crystal  symmetry  theory  r²SCAN orientation-averaged coefficient of linear thermal expansion at 300 K [10⁻⁶/K]  mean α$_{L}$ (r²SCAN, 300–1000 K) [10⁻⁶/K]  thermodynamic Gruneisen parameter γ$_{th}$ at T = 300 K from the r2SCAN meta-GGA  isochoric temperature derivative of pressure at 300 K from r2SCAN [MPa/K]
orthorhombic Al$_{2}$Te$_{2}$Se  No. 44  r2SCAN+rVV10, quasi-harmonic to first order  8.8  9.3  0.58  0.74
triclinic TiZrCa$_{2}$Si$_{2}$O$_{10}$  No. 2  r2SCAN, quasi-harmonic to first order  6.5  7.9  0.94  2.26